At the rev-vdW-DF2 level, the (010) surface of HfPdSi [P21/m] (7.8 Å film) shows a work function φ of 4.60 eV.
At the r2SCAN meta-GGA level, a Si atom occupying a Ge lattice site (SiGe) in Y2AgGe2 [No. 127] (1/12 substitution) shows a near-Fermi-level density of states (DOS, window half-width ≈ 0.4 eV) of 0.404 states/eV per atom.
According to GAM, an In atom occupying an Al lattice site (InAl) in Sc2Pd3Al [No. 164] (1/8 substitution) has a near-Fermi-level density of states (DOS, window half-width ≈ 0.4 eV) of 0.649 states/eV per atom.
According to DFT-LDA, Zr2PdH2(100) surface [No. 139] (9.5 Å thick film) has a theoretical E_g of 0.00 eV.
At the r2SCAN meta-GGA level, Ti4MoBi(010) surface [No. 12] (3.4 Å thick film) shows a surface energy per unit area of 1.88 J m⁻².
At the DFT (PBEsol) level, Mg4LaCePtCu [No. 38] shows a volume of 22.2 Å^3/atom.
At the r2SCAN+rVV10 level, Ti4Ni3 [R-3] shows a near-Fermi-level density of states (DOS, window half-width ≈ 0.4 eV) of 1.174 states/eV per atom.
According to MS0, In2CrTeO8(010) surface [No. 65] (3.4 Å thick film) has a total magnetic moment per atom of 0.17 μ_B/atom.
According to DFT (PBEsol), a (0001) film of HfPd3 (~12 Å thick, outermost Pd replaced by Ni) has a work function φ of 4.78 eV.
According to DFT (PBEsol), Ce2Ni2Sn(010) surface [No. 71] (5.8 Å thick film) has a near-Fermi-level density of states (DOS, window half-width ≈ 0.2 eV) of 2.202 states/eV per atom, a spin polarization ratio near the Fermi energy of 30.55 % and a highest spin moment of any atom of 0.278 μ_B.
According to HSE06 hybrid DFT, the (11-20) surface of CaYCu2Ge2 [P-3m1] (6.3 Å film) has a near-Fermi-level density of states (DOS, window half-width ≈ 0.2 eV) of 0.505 states/eV per atom.
At the r2SCAN meta-GGA level, LiCd2GaS4 [No. 121] shows a stiffness matrix element C33 of 67.97 GPa, a stiffness matrix element C44 of 30.03 GPa, a Poisson's ratio (Hill) of 0.334, a polycrystalline P-wave velocity of 4.491 km s⁻¹, a transverse sound velocity v_t of the polycrystalline aggregate of 2.240 km s⁻¹ and a Debye temperature (elastic) of 264.0 K.
According to r2SCAN+rVV10, Fe2BiSbO8 [No. 71] (remark: not the ground state) has a total magnetic moment per atom of 0.83 μ_B/atom.
At the DFT (PBEsol) level, RbMnVBr6 [No. 149] shows a transverse sound velocity v_t of the polycrystalline aggregate of 1.355 km s⁻¹ and a Debye temperature (elastic) of 141.0 K.
At the PET-OMat-S (machine-learned potential) level, a Ge atom occupying an Al lattice site (GeAl) in Sr3AlO4F [No. 140] (1/4 substitution) shows a substitution energy E_sub of 4.07 eV.
According to r2SCAN meta-GGA, Co2Ni3(001) surface [No. 139] (17.5 Å thick film) has a near-Fermi-level density of states (DOS, window half-width ≈ 0.2 eV) of 0.861 states/eV per atom, a spin polarization ratio near the Fermi energy of -64.92 % and a highest spin moment of any atom of 2.004 μ_B.
At the HSE03 level, a neutral La vacancy (VLa) in CaLa2Zn [No. 123] (32-atom simulation cell) shows a near-Fermi-level density of states (DOS, window half-width ≈ 0.4 eV) of 0.896 states/eV per atom.
According to HSE06 hybrid DFT, the neutral Ag self-interstitial (Ag(i)) in AgSn2InTe4 [No. 10] (32 atoms per supercell, pure elements as reference) (remark: doubtful: it includes the strain energy of another functional's geometry) has a formation energy E_f of 0.84 eV.
According to PET-OMAD-S (machine-learned potential), LaSnSe [No. 139] (remark: without LO-TO splitting) has a highest optical phonon frequency at Γ of 140 cm⁻¹.
According to DFT-LDA, Sc3ZnAl3Ge2 [No. 189] has a near-Fermi-level density of states (DOS, window half-width ≈ 0.2 eV) of 0.528 states/eV per atom.
According to HSE06 hybrid DFT, Sc3Pd2Ni [No. 123] has a near-Fermi-level density of states (DOS, window half-width ≈ 0.4 eV) of 0.515 states/eV per atom.
At the r2SCAN meta-GGA level, Sr9CaSi6 [C2/m] shows a near-Fermi-level density of states (DOS, window half-width ≈ 0.4 eV) of 0.456 states/eV per atom.
At the r2SCAN+SOC level, Ag2CuAl2 [No. 160] shows a near-Fermi-level density of states (DOS, window half-width ≈ 0.4 eV) of 0.279 states/eV per atom.
At the rev-vdW-DF2 level, La2ScPt4Al3 [P-4m2] shows a near-Fermi-level density of states (DOS, window half-width ≈ 0.4 eV) of 0.727 states/eV per atom.